optB86b-vdW gives Nb2S2SeTe (space group P3m1) (P3m1 order with 8% unlike pairs) (remark: doubtful: it includes the strain energy of another functional's geometry) an energy difference ΔE with respect to the P3m1 arrangement having 23% dissimilar-atom pairs of -14.89 meV atom⁻¹.